First-principles data

| Formula | Space group | System | Functional | Remark | Result |
|---|---|---|---|---|---|
| 4H-SiC | P63mc | interstitial Ag, 4H polytype, charge 0, spin 1/2, about Cs symmetry, nucleus: C with 4 Si at 1.79 to 1.91 Å, 1.79 Å from the atom with the most spin | r2SCAN on HSE06 geometries | this charge is never the stable one; in a test radical the isotropic part was over 25% off the all-electron value | isotropic ¹³C hyperfine coupling constant 37.8 MHz; ¹³C anisotropic hyperfine parameter b (A∥ = a + 2b) 3.69 MHz |
| Pb2ZrTiO6 | R3m | Bi on Zr's site | DFT-r2SCAN | this charge state isn't settled | closest bismuth–oxygen distance, charge state +1 2.05 angstrom; off-center displacement of Bi (charge state +1) 0.09 angstrom; closest bismuth–oxygen distance, charge state -1 2.23 angstrom; off-center displacement of Bi (charge state -1) 0.04 angstrom |
| SiO<sub>2</sub> (amorphous, densified) | - | reaction Si-O + HCl → Si-Cl + H-O of one molecule with one Si-O bond, attack at the Si of one SiO4 unit, 1.65 Å bond picked for low final-state energy, leaving O shared by 2 Si with a bridging angle of 123° | r2SCAN+rVV10 | the glass is a bond-switching model | ΔZPE of the pre-reaction complex (vs. free molecule + bare glass) 0.07 eV; ΔE<sub>ZPE</sub> at the TS (vs. free gas + empty glass) 0.00 eV; ZPE(products) − ZPE(free reactant molecule) − ZPE(empty glass) 0.13 eV |
| Zr substituting for Hf at the (101) twin boundary in monoclinic HfO<sub>2</sub> | - | charge state 0, one solute atom per 0.82 nm² | DFT-HSE06 | not checked against measurements | solute segregation energy to the energetically preferred site from a substitutional site in bulk HfO<sub>2</sub> (negative if bound) -0.04 eV |
| h-boron nitride | - | Si<sub>B</sub>–C<sub>B</sub>, at the measured lattice, charge 0, atom: N with 1 C at 1.33 Å, 1 B at 1.47 Å and 1 Si at 1.82 Å, 1.3 Å from the defect | PBEsol ΔSCF on r2SCAN geometries | such values missed their lab check | ΔE<sub>B</sub>(N 1s) relative to the perfect crystal 0.61 eV |
| nickel monosilicide | Pnma | vacancy-mediated migration of Pt, solute Pt substituted for Si plus an Si vacancy as the starting pair, whose minimum-energy configuration has Pt on the Ni site, b < a < c | DFT-r2SCAN | this method missed its lab check; may not be converged with the cell's size | Q at fixed vacancy concentration 1.04 eV |
| perovskite BaTiO<sub>3</sub> supercell of 8 formula units with 1 Ba replaced by La and another 1 by Li | - | zero-stress geometry in P4mm, lowest-energy atomic arrangement found, axes chosen so that a<sub>pc</sub> ≤ b<sub>pc</sub> ≤ c<sub>pc</sub> | r2SCAN+rVV10 | this method missed its lab check; the cell is polar, so this may be a frozen ferroelectric's response | frequency of the soft mode polarized along a 33 cm⁻¹; wavenumber of the soft transverse optical phonon polarised along b 33 cm⁻¹; soft-mode frequency (E ∥ c) 79 cm⁻¹; Δε<sub>soft</sub>/ε<sub>ion</sub> along a 0.94; relative contribution of the soft mode to the lattice dielectric constant along b 0.94; ratio of the soft-mode dielectric strength to the ionic permittivity along c 0.21 |
| (001)-oriented silicon with a chemisorbed hydrogen adlayer (2×1 reconstruction) | - | reaction GeH3SiH3(g) + H* → GeH3* + SiH4(g) (exchange with a surface group; the molecule's Ge atom gives one of its own H atoms to the leaving group, and takes the surface's) at a surface Si atom, slab area 2.36 nm² per cell | transition-state theory on r2SCAN+rVV10 | not checked against measurements | log10 of the pseudo-first-order rate constant (s⁻¹) for reaction of a free site with the gas at 1 Torr and 400 °C -7.0; log10 of the pseudo-first-order rate constant (s⁻¹) for reaction of a free site with the gas at 1 Torr and 600 °C -4.7; log10 of the pseudo-first-order rate constant (s⁻¹) for reaction of a free site with the gas at 1 Torr and 800 °C -3.3; log10 of the pseudo-first-order rate constant (s⁻¹) for reaction of a free site with the gas at 1 Torr and 1000 °C -2.3; log10 surface reaction rate constant (s⁻¹, from the adsorbed state, 400 °C) 1.8; log10 surface reaction rate constant (s⁻¹, from the adsorbed state, 600 °C) 4.4 |